Simulation summary

The recoil ejection of Al(OH) from the surface of AlN(10-10) terminated by one OH per surface Al atom and one H per surface N atom (15.55 eV center-of-mass recoil of Al(OH) along the outward normal, with its Al atom 2.16 Å below the highest atom and 3 Al-N bonds to the substrate, cell area 0.93 nm², T = 0 K, one trajectory) was studied in r2SCAN molecular dynamics, where its vertical displacement of Al(OH) at 6.57 fs equals 0.53 Å, its vertical displacement of Al(OH) at 13.5 fs equals 1.04 Å, its vertical displacement of Al(OH) at 21.32 fs equals 1.53 Å, its vertical displacement of Al(OH) at 31.78 fs equals 2.07 Å, its vertical displacement of Al(OH) at 43.78 fs equals 2.55 Å and its vertical displacement of Al(OH) at 58.78 fs equals 3.01 Å.